| Compound | Case | Theory | Remark | Energy relative to the bulk monoclinic (P21/c) phase and free H2O at 0 K [meV per cation] | Energy of the crystal that it was cut from relative to the bulk monoclinic (P21/c) phase [meV per cation] |
|---|---|---|---|---|---|
| free-standing (110) slab of nonpolar orthorhombic (Pbcn) HfO2 with 4 cation layers | indexed on a 4.9 × 5.7 × 5.2 Å cell, with 2 H2O taken up on each face per 39 Å² cell | r2SCAN+rVV10 | not checked against measurements | 143.3 | 120.4 |